Computed values

r2SCAN gives orthorhombic AlGa5Sb6 (C222) a computed band gap of 0.60 eV. PBE+D3(BJ) predicts that the (100) surface of In2Te5 (I4/m) (12.0 Å film) has a computed band gap of 0.93 eV. PBEsol predicts that W2Co2CSe (Pmn21) has a computed band gap of 0.00 eV. HSE06@PBE predicts that Cd2SnO4 (Pbam) has a computed band gap of 1.75 eV. HSE06 gives monoclinic Na2H8AsPO10 (Pm) a computed band gap of 6.26 eV. PBE predicts that the (110) surface of VFeSb (F-43m) (10.1 Å film) (remark: doubtful) has a computed band gap of 0.00 eV. HSE06@PBE gives YLuGe2O7 (C2) a computed band gap of 5.84 eV. HSE06 predicts that a freestanding sheet of CdO has a computed band gap of 1.10 eV. LDA+U gives monoclinic ZnMgGe2O6 (C2/c) a computed band gap of 2.36 eV. HSE06 gives the (0001) surface plane of hexagonal K3P (P6_3/mmc) (d_slab = 5.1 Å) a computed band gap of 0.66 eV. optB88-vdW gives WAsBr (P63mc) a computed band gap of 0.67 eV. HSE06@PBE predicts that monoclinic Cd5PbSe2S3Te (Cm) has a computed band gap of 1.34 eV.